First-principles data

Q: What does r2SCAN+D3(BJ) give for Si on a lattice site (SiAs) in gray As (sublattice concentration 1/54)?
A: The lattice constant a is 3.753 Å, the lattice constant c is 10.59 Å, the mean distance from the doped site to its 3 nearest neighbours is 2.457 Å and the change in volume per atom is -1.165 %.

Q: What does v2-sregTM give for Pb at the Bi position (PbBi) in BiO4Pd2 (P-1) (sublattice concentration 1/4)?
A: The density of states within about 0.4 eV of the Fermi level is 0.151 states/eV per atom.